DFT results

Q: What does DFT (LDA) give for a sheet of MnGeSe<sub>4</sub> (P2/m) (layer count 2)?
A: The total magnetic moment per atom is 0.45 Bohr magnetons per atom.